Calculated properties

Compound & Symmetry & Case & Theory & Remark & Result \\
\hline
Ti3SiC2 & P63/mmc & Rh migration by the vacancy mechanism, on Si's site, paired with a vacancy of Si & PBEsol on r²SCAN geometries & the same calculation in r2SCAN missed its lab check; a lower path may be missing; diffusion in real samples may be far faster & activation energy of diffusion with equilibrium vacancies, referenced to bulk Si 3.25 eV \\
dititanium nitride & P4$_{2}$/mnm, No. 136 & vacancy-mediated migration of Re, substitutional on the Ti site, paired with a Ti vacancy, chemical potentials limited by the elemental phases or spontaneous vacancy formation, competing compounds neglected & RPBE on r²SCAN geometries & the same calculation in r2SCAN missed its lab check; diffusion in real samples may be far faster & E$_{a}$ for diffusion, equilibrium c$_{v}$, Ti-rich 6.54 eV; E$_{a}$ for diffusion, equilibrium c$_{v}$, N-rich 4.77 eV \\
tantalum(III) nitride & P$\bar{6}$2m, No. 189 & vacancy-mediated migration of Bi, substitutional on the Ta site, paired with a Ta vacancy, chemical potentials limited by the elemental phases or spontaneous vacancy formation, competing compounds neglected & RPBE on r²SCAN geometries & the same calculation in r2SCAN missed its lab check; may not be converged with the cell's size; diffusion in real samples may be far faster & E$_{a}$ for diffusion, equilibrium c$_{v}$, Ta-rich 6.69 eV; E$_{a}$ for diffusion, equilibrium c$_{v}$, N-rich 4.73 eV \\
titanium trialuminide & I4/mmm, No. 139 & vacancy-mediated migration of Rh, Rh on an Al site next to an Al vacancy, the lowest-energy complex having Rh shifted to Ti's site, μ limits set by elemental references or spontaneous vacancies, other phases excluded & optB86b-vdW on r²SCAN geometries & the same calculation in r2SCAN missed its lab check; diffusion in real samples may be far faster & E$_{a}$ for diffusion, equilibrium c$_{v}$, Ti-rich 2.67 eV; E$_{a}$ for diffusion, equilibrium c$_{v}$, Al-rich 3.21 eV \\